Calculated properties

Sn2GePb5 (Cmm2), +3% biaxial strain in the (001) plane by HSE03 => atomic volume 38.7 Å³ per atom
Zr2CAs (R3m, rhombohedral) by rVV10 => atomic volume 16.9 Å³ per atom
ZrSnS2Se2 (Cm, monoclinic) by r²SCAN+D3(BJ) => atomic volume 24.7 Å³ per atom
Sr2LuPO6 (Fm-3m), started as R-3 by DFT-PBEsol => atomic volume 11.6 Å³ per atom